Q: What does DD-PBE0 on HSE06 geometries give for a nitrogen–lithium defect pair (N_O–Li_Zn) in InGaZnO4 (P2/m, no. 10) (Ga and Zn ordered in rows, charge +1, spin 1/2, on the O site with 2 Ga and 2 Zn at a mean 2.03 Å, about C1 symmetry, nucleus: In with 6 O at 2.09 to 2.28 Å, 3.02 Å from the atom with the most spin) (remark: this charge is never the stable one; the isotropic part lacks core polarization)?
A: The ¹¹⁵In isotropic hyperfine constant is -32.2 MHz and the axial hyperfine parameter b for indium-115 (with A∥ = a + 2b) is 0.84 MHz.

Q: What does PBEsol on HSE06 geometries give for a vacancy–tin defect pair (V_In–Sn_In) in cubic In2O3 (charge -1, spin 1/2, on the In site with 6 O at a mean 2.18 Å and the In site with 6 O at a mean 2.19 Å, about C1 symmetry, nucleus: In with 6 O at 2.12 to 2.23 Å, 4.7 Å from the atom with the most spin) (remark: this charge is never the stable one; the isotropic part lacks core polarization)?
A: The ¹¹⁵In isotropic hyperfine constant is -25.8 MHz and the axial hyperfine parameter b for indium-115 (with A∥ = a + 2b) is 1.12 MHz.